{"compound": "SrFeCoP2", "space_group": "#119", "method": "SOGGA", "formation energy from the elements [eV/atom]": -0.92}
{"compound": "MnNbCo4", "space_group": "#51", "system": "2:2 superlattice", "method": "PBEsol", "formation energy from the elements [eV/atom]": -0.04}